sodium thiophosphate (Pmn2$_1$, #31) by r²SCAN → density 1.835 g/cm³, mean distance to the nearest neighbour 2.296 Å, lattice constant a 8.433 Å, lattice constant b 7.269 Å, lattice constant c 6.738 Å, mean distance from P to its 4 nearest neighbours 2.049 Å [measured: Na3PS4 (cubic, I-43m): density 2.2 g/cm³ (approximate value)]
intermetallic ZrPdAuAl (Imm2, #44) by r²SCAN → density 10.12 g/cm³, mean distance to the nearest neighbour 2.815 Å, mean distance from Au to its 8 nearest neighbours 2.822 Å, mean distance from Pd to its 8 nearest neighbours 2.822 Å
rock-salt scandium phosphide by r²SCAN → density 3.353 g/cm³, mean distance to the nearest neighbour 2.659 Å, lattice constant a 5.318 Å, mean distance from the Sc site to its 6 nearest neighbours 2.659 Å [measured: density 3.28 g/cm³ (X-ray), a = 5.309 Å (NaCl type, 298 K)]
Al2BiPTe4 (P2/m) by r²SCAN → density 6.222 g/cm³, mean distance to the nearest neighbour 2.866 Å, lattice constant a 7.251 Å, lattice constant b 4.132 Å, lattice constant c 7.715 Å, β of the conventional cell 111.8 °
CsKLiInCl$_6$ (P3m1, #156) by r²SCAN → density 2.990 g/cm³, mean distance to the nearest neighbour 2.718 Å, lattice constant a 7.211 Å, lattice constant c 6.247 Å, mean distance from Cs to its 12 nearest neighbours 3.700 Å, mean distance from K to its 12 nearest neighbours 3.717 Å
Pb$_2$Sn$_2$Se$_3$Te (Cm, #8) by HSE06 → density 7.066 g/cm³, mean distance to the nearest neighbour 2.936 Å, lattice constant a 14.52 Å, lattice constant b 4.365 Å, lattice constant c 7.659 Å, β of the conventional cell 100.2 °
Hg$_6$S$_3$Se$_2$Te (R3m, #160) by r²SCAN → density 7.643 g/cm³, mean distance to the nearest neighbour 2.613 Å, lattice constant a 4.324 Å, lattice constant c 63.81 Å, mean distance from the Hg site to its 4 nearest neighbours 2.655 Å
Mg2Si (Fm-3m), -1% biaxial strain in the (001) plane by HSE06 → density 2.042 g/cm³, mean distance to the nearest neighbour 2.726 Å, shortest distance from Mg to its first shell of neighbours 2.726 Å, longest distance from Mg to its first shell of neighbours 2.726 Å, strain normal to the (001) plane 0.391 % [measured: unstrained Mg2Si (cubic, Fm-3m): density 1.94 g/cm³ (298 K)]
AlGaS5 (I-4) by r²SCAN → density 2.876 g/cm³, mean distance to the nearest neighbour 2.305 Å, lattice constant a 6.943 Å, lattice constant c 6.156 Å, mean distance from the S site to its first shell of neighbours 2.336 Å
Cd2HgZnSe4 (Cm) by HSE06 → density 6.079 g/cm³, mean distance to the nearest neighbour 2.567 Å, lattice constant a 14.17 Å, lattice constant b 4.263 Å, lattice constant c 7.405 Å, β of the conventional cell 99.88 °
LiSbO$_2$ (C2/c, #15) by r²SCAN → density 4.162 g/cm³, mean distance to the nearest neighbour 1.981 Å, lattice constant a 6.963 Å, lattice constant b 9.184 Å, lattice constant c 5.261 Å, β of the conventional cell 130.3 °
VMn3Ge2C2 (P3m1) by r²SCAN → density 7.057 g/cm³, mean distance to the nearest neighbour 2.145 Å, lattice constant a 2.981 Å, lattice constant c 11.78 Å, mean distance from the Ge site to its 12 nearest neighbours 2.776 Å
calcium tin sulfide CaSnS$_2$ (P4/mmm, #123) by r²SCAN → density 3.878 g/cm³, mean distance to the nearest neighbour 2.877 Å, lattice constant a 4.073 Å, lattice constant c 5.755 Å, mean distance from the S site to its 6 nearest neighbours 2.879 Å
scandium gold silicide ScAu$_5$Si (P4/mmm, #123) by r²SCAN → density 13.89 g/cm³, mean distance to the nearest neighbour 2.685 Å, lattice constant a 4.270 Å, lattice constant c 6.935 Å, mean distance from the Au site to its first shell of neighbours 2.810 Å
L12 VNi$_3$ by r²SCAN → density 8.570 g/cm³, mean distance to the nearest neighbour 2.496 Å, lattice constant a 3.530 Å, mean distance from the Ni site to its 12 nearest neighbours 2.496 Å
K$_2$LiAgThO$_4$ (Cm, #8) by HSE06 → density 5.324 g/cm³, mean distance to the nearest neighbour 2.197 Å, lattice constant a 13.12 Å, lattice constant b 3.667 Å, lattice constant c 7.785 Å, β of the conventional cell 125.5 °
HfTa2Ru3 (P4/mmm) by r²SCAN → density 14.53 g/cm³, mean distance to the nearest neighbour 2.744 Å, lattice constant a 3.200 Å, lattice constant c 9.416 Å, mean distance from the Ta site to its 8 nearest neighbours 2.736 Å
Ba2Ga3Si (P6/mmm) by r²SCAN → density 5.095 g/cm³, mean distance to the nearest neighbour 2.845 Å, lattice constant a 8.666 Å, lattice constant c 5.131 Å, mean distance from Si to its 3 nearest neighbours 2.477 Å, mean distance from Ga to its 3 nearest neighbours 2.510 Å
magnesium cadmium sulfide Mg$_2$Cd$_3$S$_5$ (I-4m2, #119) by r²SCAN → density 3.740 g/cm³, mean distance to the nearest neighbour 2.488 Å, lattice constant a 4.102 Å, lattice constant c 28.83 Å, mean distance from the S site to its 4 nearest neighbours 2.508 Å
Mg2NiCu3 (R-3m) by r²SCAN → density 6.017 g/cm³, mean distance to the nearest neighbour 2.570 Å, lattice constant a 4.852 Å, lattice constant c 12.10 Å, mean distance from the Ni site to its 12 nearest neighbours 2.649 Å
HfV$_3$Si$_2$C$_2$ (P3m1, #156) by r²SCAN → density 6.994 g/cm³, mean distance to the nearest neighbour 2.196 Å, lattice constant a 3.035 Å, lattice constant c 12.24 Å, mean distance from the Si site to its 12 nearest neighbours 2.816 Å
TiN$_2$O$_6$F$_2$ (P-3, #147) by HSE06+D3 → density 2.824 g/cm³, mean distance to the nearest neighbour 1.396 Å, lattice constant a 4.604 Å, lattice constant c 6.724 Å, mean distance from the N site to its 4 nearest neighbours 1.348 Å
SrPbHf2S5O (Imm2) by PBEsol → density 6.420 g/cm³, mean distance to the nearest neighbour 2.431 Å, lattice constant a 6.962 Å, lattice constant b 8.809 Å, lattice constant c 6.985 Å, mean distance from O to its 2 nearest neighbours 2.016 Å
cerium palladium phosphide CePdP (P6$_3$/mmc, #194) by PBEsol → density 7.974 g/cm³, mean distance to the nearest neighbour 2.624 Å, lattice constant a 4.148 Å, lattice constant c 7.756 Å, mean distance from the Ce site to its 12 nearest neighbours 3.081 Å [measured: a = 4.248, c = 7.799 Å (Ni2In type)]